K$_{3}$MgCo$_{2}$F$_{9}$ (#123); PBE+U; calculated E$_{g}$ sampled on the k-grid (possibly larger than the full-zone gap, set to 0 when less than 0.1 eV) 2.49 eV
Mg$_{4}$Co$_{6}$O$_{13}$ (#42); r2SCAN; calculated E$_{g}$ sampled on the k-grid (possibly larger than the full-zone gap, set to 0 when less than 0.1 eV) 0.31 eV
Mn$_{2}$TiVO$_{6}$ (#2); r2SCAN; calculated E$_{g}$ sampled on the k-grid (possibly larger than the full-zone gap, set to 0 when less than 0.1 eV) 0.12 eV
Eu2CoIn8 (P4/mmm); PBE+U; calculated E$_{g}$ sampled on the k-grid (possibly larger than the full-zone gap, set to 0 when less than 0.1 eV) 0.00 eV
Ca$_{2}$Ni$_{3}$O$_{5}$ (#71); r2SCAN; calculated E$_{g}$ sampled on the k-grid (possibly larger than the full-zone gap, set to 0 when less than 0.1 eV) 0.00 eV
Mg$_{2}$CrNi$_{5}$B$_{2}$ (#127); PBE; calculated E$_{g}$ sampled on the k-grid (possibly larger than the full-zone gap, set to 0 when less than 0.1 eV) 0.00 eV
Dy$_{3}$Mn$_{6}$Si$_{2}$ (#121); PBE (remark: 4f levels left out); calculated E$_{g}$ sampled on the k-grid (possibly larger than the full-zone gap, set to 0 when less than 0.1 eV) 0.00 eV
MgMn$_{6}$Sn$_{6}$ (#191); PBE; calculated E$_{g}$ sampled on the k-grid (possibly larger than the full-zone gap, set to 0 when less than 0.1 eV) 0.00 eV